Simulation summary

crystal  space group  case  theory  remark  calculated band gap [eV]
rhombohedral Pb₂Zn₂S₃Te  R3m  -  DFT-HSE06  -  0.52
double perovskite Sr₂AlTaO₆  Fm3̄m  +1% uniaxial strain along [110]  TPSS  -  3.75
monoclinic Ca₂ZnNSb  P2₁/m  -  DFT-PBEsol  doubtful: the gap is so narrow that the bands may be crossed or inverted  0.12
In3GaAl6As6Sb4  C2  +2% uniaxial strain along [100]  DFT-HSE06  -  1.31
monoclinic AgSnBi  Cm  -  DFT-r2SCAN  -  0.00
tetragonal PdTl₆  P4/mmm  on the lattice of PdIn6  DFT (LDA)  -  0.00
triclinic Sr₁₀N₄SeS₃  P1  -2% biaxial strain in the (010) plane  DFT-HSE06  -  1.66
BaScAgSe3  P21/m  +1.6% biaxial strain in the (001) plane, other dimensions held  DFT-HSE06  -  1.57